Calculated properties

crystal & space group & case & method & remark & result \\
\hline
Sn3SeTe2 & P-3m1, no. 164 & Te_i[0] defect, 24-atom cell & PBEsol & - & largest displacement magnitude among host-lattice atoms 0.812 angstrom \\
InGaScAlO6 & Cm & - & revPBE & doubtful & harmonic average of the effective mass of holes over crystal directions 2.551 mₑ \\